LiRhIrSi2 [P4/nmm] was studied in r²SCAN, where its magnetic moment equals 0.00 μ_B/atom.

Rb2CuRhCl6 [P-3m1] was studied in r2SCAN+rVV10, where its calculated energy gap equals 0.57 eV.

BaSrZnCl6 [P21] was studied in r2SCAN+rVV10, where its ΔEf equals -2.43 eV per atom.

Ag2PtO2 [P-3m1] was studied in r²SCAN, where its volume equals 14.9 Å3/atom.